Calculated properties

Sr2SnI6 [R-3m], neutral H interstitial, 36-atom cell, from the pure elements by LDA (remark: doubtful: it includes the strain energy of another functional's geometry) => ΔE$_{f}$ 1.67 eV
Ba2Ag2Se3 [P-1], neutral Ag-on-Se antisite (4-fold site), 28-atom cell, from the pure elements by PET-OMat-S (machine-learned potential) => ΔE$_{f}$ 2.80 eV
Sr8AuP5 [I-4], neutral Sr vacancy (site 2 of 2), 28-atom cell, from the pure elements by r²SCAN+D3(BJ) => ΔE$_{f}$ 3.91 eV
AuRu$_{2}$La$_{5}$ [Fmmm], neutral Au vacancy defect, 32-atom supercell, referenced to the pure elements by r²SCAN+SOC => ΔE$_{f}$ 2.42 eV
Bi$_{4}$Ba$_{3}$Li$_{4}$ [C2/m], neutral Bi vacancy defect (6-fold site), 33-atom supercell, referenced to the pure elements by HSE06 (remark: doubtful: it includes the strain energy of another functional's geometry) => ΔE$_{f}$ 2.76 eV
In3Ga3SeTe5 [Cm], neutral Ga vacancy (site 3 of 3), 36-atom cell, from the pure elements by r²SCAN+D3(BJ)-ATM => ΔE$_{f}$ 2.18 eV
HfPbO$_{3}$ [R3m], neutral O vacancy defect, 35-atom supercell, referenced to the pure elements by HSE06 (remark: doubtful: it includes the strain energy of another functional's geometry) => ΔE$_{f}$ 5.39 eV
trigonal BaSi$_{2}$ [P$\bar{3}$m1], neutral Ba vacancy defect, 27-atom simulation cell, Ba-rich chemical potentials by r²SCAN+SOC => ΔE$_{f}$ 2.61 eV
Sn$_{3}$Ge$_{12}$Si [P3m1], neutral Sn vacancy defect (site 3 of 3), 48-atom supercell, referenced to the pure elements by r²SCAN+D3(BJ)-ATM => ΔE$_{f}$ 2.15 eV
Pd2CuIn [I4/mmm], neutral Cu-on-In antisite, 32-atom cell, from the pure elements by r2SCAN => ΔE$_{f}$ 1.23 eV
Ti$_{2}$WNbO$_{8}$ [Cmm2], neutral Nb-on-Ti antisite (site 2 of 2), 24-atom supercell, referenced to the pure elements by r²SCAN-L (remark: doubtful: it includes the strain energy of another functional's geometry) => ΔE$_{f}$ 1.37 eV
In3Se2S [P3m1], neutral In vacancy (site 1 of 6), 36-atom cell, from the pure elements by rVV10 => ΔE$_{f}$ 2.56 eV
Pb$_{3}$S$_{2}$Te [P$\bar{1}$], neutral Pb vacancy defect (next to 5 S and 1 Te), 24-atom supercell, referenced to the pure elements by HSE06 (remark: doubtful: it includes the strain energy of another functional's geometry) => ΔE$_{f}$ 2.55 eV
Al$_{3}$GaIn$_{4}$N$_{8}$ [Cm], neutral Al vacancy defect (site 2 of 3), 32-atom supercell, referenced to the pure elements by LDA (remark: doubtful: it includes the strain energy of another functional's geometry) => ΔE$_{f}$ 8.93 eV
Ga$_{5}$N$_{2}$P$_{3}$ [Cm], neutral Ga vacancy defect (site 5 of 5), 30-atom supercell, referenced to the pure elements by r²SCAN-L (remark: doubtful: it includes the strain energy of another functional's geometry) => ΔE$_{f}$ 3.06 eV
AuCs$_{5}$O$_{2}$Se [P4/mmm], neutral Se-on-Au antisite, 36-atom supercell, referenced to the pure elements by HSE06 (remark: doubtful: it includes the strain energy of another functional's geometry) => ΔE$_{f}$ 0.31 eV
Zr2MoRh [Fm-3m], neutral Zr-on-Rh antisite, 32-atom cell, from the pure elements by LDA (remark: doubtful: it includes the strain energy of another functional's geometry) => ΔE$_{f}$ 1.37 eV
KLaGeS4 [P21], neutral La vacancy, 28-atom cell, from the pure elements by PET-OMat-S (machine-learned potential) => ΔE$_{f}$ 7.77 eV
Cd$_{4}$Se$_{3}$Te [P$\bar{4}$m2], neutral Te-on-Se antisite (site 2 of 2), 32-atom supercell, referenced to the pure elements by r²SCAN+D3(BJ)-ATM => ΔE$_{f}$ 0.49 eV
La2Rh3ZnP4 [P-4m2], neutral P vacancy (site 2 of 3), 30-atom cell, from the pure elements by r2SCAN => ΔE$_{f}$ 1.70 eV
Al$_{3}$Cu$_{4}$ [R$\bar{3}$], neutral interstitial H, 28-atom simulation cell, Al-rich chemical potentials by mBEEF (remark: doubtful: it includes the strain energy of another functional's geometry) => ΔE$_{f}$ 1.39 eV
SrCuP [P-6m2], neutral Cu-on-P antisite, 24-atom cell, from the pure elements by MS-PBEl (remark: doubtful: it includes the strain energy of another functional's geometry) => ΔE$_{f}$ 3.03 eV
LiNa$_{3}$I$_{4}$ [Cmmm], neutral Na vacancy defect (site 1 of 2), 32-atom supercell, referenced to the pure elements by TPSS (remark: doubtful: it includes the strain energy of another functional's geometry) => ΔE$_{f}$ 3.56 eV
CoSrAsO$_{6}$ [P312], neutral Co interstitial, 27-atom supercell, referenced to the pure elements by r2SCAN => ΔE$_{f}$ -4.44 eV
SnSi7 [P21/m], neutral F interstitial, 32-atom cell, Si-rich by PET-MAD-S 1.6 (machine-learned potential) => ΔE$_{f}$ -2.16 eV
Ni$_{2}$RhHf [P4/mmm], neutral Hf vacancy defect, 32-atom supercell, referenced to the pure elements by optPBE-vdW (remark: doubtful: it includes the strain energy of another functional's geometry) => ΔE$_{f}$ 4.71 eV
GaSrSi [I4$_{1}$md], neutral Sr vacancy defect, 30-atom supercell, referenced to the pure elements by PET-OMat-S (machine-learned potential) => ΔE$_{f}$ 2.65 eV
GaIn$_{7}$P$_{4}$As$_{4}$ [Pmm2], neutral P-on-As antisite (next to 4 In), 32-atom supercell, referenced to the pure elements by HSE06 (remark: doubtful: it includes the strain energy of another functional's geometry) => ΔE$_{f}$ 0.02 eV
Sc3O [P63/mcm], neutral C interstitial, 24-atom cell, Sc-rich by HSE06 (remark: doubtful: it includes the strain energy of another functional's geometry) => ΔE$_{f}$ -1.37 eV
W$_{3}$TaS$_{5}$Se$_{3}$ [Cm], neutral S vacancy defect (site 5 of 5), 24-atom supercell, referenced to the pure elements by r²SCAN+D3(BJ) => ΔE$_{f}$ 3.77 eV
Mg$_{3}$BN$_{3}$ [P4/mmm], neutral Mg vacancy defect (4-fold site), 56-atom supercell, referenced to the pure elements by r²SCAN+rVV10 => ΔE$_{f}$ 4.84 eV
BaO8Cl2 [Fddd], neutral Ba vacancy, 44-atom cell, from the pure elements by r²SCAN+D3(BJ) => ΔE$_{f}$ 12.72 eV